orthorhombic Pt3Ge2 (Pnma) (element: Pt) was studied in r²SCAN, initial state alone, where its mean initial-state Pt 4f7/2 core-level binding energy equals 71.27 eV and its initial-state ΔEB of Pt 4f7/2 (max − min over sites) equals 0.06 eV.